Calculated properties

* CsSi [Cmcm], (001) surface, 9.7 Å film: AM05 average DOS within approximately ±0.2 eV of the Fermi level 0.674 states/eV per atom
* ordered Sn0.25Si0.75C [P-43m]: MACE-MPA-0 (machine-learned potential) K0 176 GPa